| crystal | space group | functional | atomic volume [Å^3/atom] |
|---|---|---|---|
| ZrCoGa | P6̄2m, no. 189 | DFT-PBE | 15.6 |
| LiW2CN2 | P63/mmc | DFT-PBE | 10.0 |
| LuO(IO₃) | C2/m, no. 12 | DFT-HSE06 | 14.6 |
| Ta₂Os | I4/mcm, no. 140 | DFT-r2SCAN | 17.5 |